DFT results

wurtzite GaN, Fe-for-Ga substitution complexed with a P-for-N substitution, charge +1, spin 2, about C3v symmetry, nucleus: Ga with 4 N at 1.94 to 1.96 Å, 3.24 Å from the atom with the most spin, mean of 6 alike | r2SCAN on HSE06 geometries (remark: may be spin-contaminated; the isotropic part lacks core polarization; in a test radical the isotropic part was over 25% off the all-electron value) | isotropic hyperfine parameter a(⁶⁹Ga): 11.9 MHz | dipolar hyperfine coupling T(⁶⁹Ga) (A∥ = A_iso + 2T): 1.58 MHz
β-Ga2O3 (space group C2/m), Sr on Ga's site, charge +1, spin 1, on the Ga site with 6 O at a mean 2.00 Å, about Cs symmetry, nucleus: Ga with 6 O at 1.92 to 2.07 Å, 3.24 Å from the atom with the most spin, mean of 2 alike | PBEsol on HSE06 geometries (remark: a lower, rearranged state exists; the isotropic part lacks core polarization) | isotropic hyperfine parameter a(⁶⁹Ga): -16.1 MHz | dipolar hyperfine coupling T(⁶⁹Ga) (A∥ = A_iso + 2T): 0.18 MHz